Calculated properties

MgPd2Pt (P4/mmm), +1% (001) biaxial strain by HSE12s -> density of states N(E) averaged over approximately EF ± 0.2 eV 0.564 states/eV per atom, average vF 5.592 10⁵ m/s, E_strained − E_unstrained 0.918 meV atom⁻¹, avg. in-plane stress (+ = tension) 0.854 GPa
NaZnCdGaO4 (I-4) by PBEsol+U -> orientationally averaged effective hole mass (harmonic average) 0.607 m₀, Hill shear modulus 27.82 GPa, E_Hill 76.16 GPa, frequency of the highest optical mode at Γ in the computed cell 632.3 cm-1, NaCd2GaO4–NaZn2GaO4 mixing energy (I-42m endmembers as reference) -6.25 meV atom⁻¹, Poisson's ratio νH in the Hill approximation 0.368
CdHgMg2Te4 (I-4) by HISS+SOC -> calculated direct band gap 2.019 eV, orientationally averaged effective hole mass (harmonic average) 0.273 m₀, Hill shear modulus 15.05 GPa, E_Hill 40.23 GPa, stiffness matrix element C11 53.06 GPa, stiffness matrix element C12 34.65 GPa
SSeSi (Ima2), at p = 8 GPa by SG4 -> calculated bandgap 1.58 eV